DFT results

| compound | system | functional | remark | ν̃_harm [cm^-1] |
|---|---|---|---|---|
| clean Si(001)-2×1 | band of the As-H stretch of AsH2 bonded to Ge (the lower in wavenumber of 2 such; one mode per cell) at the reacting site after the step AsH3(g) → AsH2* + H* (at neighbouring atoms of two dimers in one row (bare Ge and bare Ge)), 2.4 nm² cell | PBEsol | the product may have lower forms | 2028 |